First-principles data

DFT-r2SCAN run on zinc-blende InSb (F-43m), Gd substituting for In, 1 in 16 finished: substitution energy = -0.6 eV
DFT-HSE06 run on NaIBr2 (P63/mmc), Te substituting for Br, 1 in 16 (remark: doubtful: it includes the strain energy of another functional's geometry) finished: substitution energy = 1.9 eV
SevenNet-0 (machine-learned potential) run on orthorhombic Ga5Al3Sb8 (Cmm2, No. 35), Si_Sb (next to 3 Al and 1 Ga), 1-in-16 replacement finished: substitution energy = 0.7 eV
DFT-r2SCAN run on GdNbO4 (C2/c), Eu substituting for Gd, 1 in 4 (remark: doubtful: it includes the strain energy of another functional's geometry) finished: substitution energy = 1.4 eV
PET-MAD-S 1.6 (machine-learned potential) run on trigonal Co2AlSi2 (P-3m1, No. 164), Ge_Si, 1-in-18 replacement finished: substitution energy = 0.8 eV
DFT-r2SCAN run on rhombohedral HgGa4Sb4Te (R3m, No. 160), As_Sb (site 3 of 4), 1-in-16 replacement finished: substitution energy = -0.2 eV
PET-OMat-S (machine-learned potential) run on hexagonal LaAl3Ge2 (P6_3/mmc, No. 194), Cd_Al (7-fold site), 1-in-18 replacement finished: substitution energy = 0.4 eV
rev-vdW-DF2 run on W4S7Te (Pm), Se substituting for S (site 7 of 7), 1 in 28 (remark: doubtful: it includes the strain energy of another functional's geometry) finished: substitution energy = 0.8 eV
r2SCAN+rVV10+SOC run on cubic RhZnSb (F-43m, No. 216), Si_Sb, 1-in-8 replacement finished: substitution energy = 0.2 eV
DFT-HSE06 run on tetragonal Y2Rh3GaGe4 (P-4m2, No. 115), Cd_Ga, 1-in-4 replacement finished: substitution energy = 0.6 eV
DFT-r2SCAN run on orthorhombic Ga2GeO5 (Pnnm, No. 58), Sn_Ga (6-fold site), 1-in-8 replacement finished: substitution energy = 2.6 eV
DFT-PBEsol run on hexagonal SrZn2 (P6/mmm, No. 191), Ag_Zn, 1-in-24 replacement finished: substitution energy = -0.1 eV
DFT (LDA) run on tetragonal Mg2LaSi2 (P4/mmm, No. 123), Pb_Si, 1-in-16 replacement (remark: doubtful: it includes the strain energy of another functional's geometry) finished: substitution energy = 0.6 eV
DFT-PBEsol run on cubic Pd3In (Pm-3m, No. 221), Re_Pd, 1-in-24 replacement (remark: doubtful) finished: substitution energy = 2.0 eV
DFT-PBEsol run on monoclinic Y4CuSeS2 (P2/m, No. 10), P_Se, 1-in-4 replacement finished: substitution energy = 0.4 eV
optPBE-vdW run on trigonal SnBiSe (P3m1, No. 156), In_Bi (next to 3 Bi and 3 Se), 1-in-8 replacement (remark: doubtful: it includes the strain energy of another functional's geometry) finished: substitution energy = 0.4 eV
r2SCAN+D4 run on tetragonal Ca4BiTe2Br (I4/mmm, No. 139), Se_Te, 1-in-10 replacement finished: substitution energy = -0.6 eV
BEEF-vdW run on sulphotsumoite (Bi3Te2S), Ru_Bi (next to 3 S), 1-in-18 replacement (remark: doubtful) finished: substitution energy = 1.2 eV
DFT-r2SCAN run on NaH3Co2Mo2O10 (C2/m), Cu substituting for Co, 1 in 4 (remark: doubtful: two programs disagree under PBEsol) finished: substitution energy = 1.0 eV
DFT-PBEsol run on rhombohedral Ag3NO3Se (R3c, No. 161), Bi_Se, 1-in-4 replacement finished: substitution energy = 1.1 eV
DFT-HSE06 run on trigonal Zr5Te6 (P-3m1, No. 164), Hf_Zr (site 4 of 4), 1-in-15 replacement finished: substitution energy = 0.5 eV
DFT (LDA) run on δ-Pd2Al3 (P-3m1, No. 164), Zn_Pd, 1-in-18 replacement (remark: doubtful: it includes the strain energy of another functional's geometry) finished: substitution energy = 1.8 eV
DFT (LDA) run on Sc5Si3 (P63/mcm), Mo substituting for Sc (15-fold site), 1 in 20 (remark: doubtful: it includes the strain energy of another functional's geometry) finished: substitution energy = 1.2 eV
r2SCAN+rVV10 run on trigonal InSiTe3 (P-31m, No. 162), Bi_Si, 1-in-6 replacement finished: substitution energy = 1.3 eV
PET-OMat-S (machine-learned potential) run on triclinic Sn8Ge7Si (P1, No. 1), P_Ge (site 6 of 7), 1-in-14 replacement finished: substitution energy = 0.3 eV
DFT-PBEsol run on hexagonal WAl5 (P6_322, No. 182), Pd_Al (site 3 of 3), 1-in-30 replacement finished: substitution energy = -0.7 eV
BLYP run on rhombohedral Nb2WMo4 (R3m, No. 160), Ta_Nb (site 1 of 2), 1-in-8 replacement (remark: doubtful: it includes the strain energy of another functional's geometry) finished: substitution energy = -0.1 eV
DFT-r2SCAN run on monoclinic In4Al3As2Sb5 (Cm, No. 8), Sn_Al (next to 4 Sb), 1-in-9 replacement finished: substitution energy = 1.1 eV
DFT-r2SCAN run on tetragonal CdIn2O4 (I4_1/amd, No. 141), Nb_In, 1-in-8 replacement (remark: doubtful) finished: substitution energy = -1.2 eV
DFT-HSE06 run on rhombohedral GeAs2Te4 (R-3m, No. 166), Br_Te (6-fold site), 1-in-16 replacement (remark: doubtful: it includes the strain energy of another functional's geometry) finished: substitution energy = 0.0 eV
HSE06+D3(BJ) run on paraguanajuatite (Bi2Se3), Be_Bi, 1-in-14 replacement (remark: doubtful: it includes the strain energy of another functional's geometry) finished: substitution energy = 0.9 eV
DFT-PBEsol run on tetragonal Mg3AuZn2 (P4/mmm, No. 123), Al_Zn, 1-in-8 replacement finished: substitution energy = 0.2 eV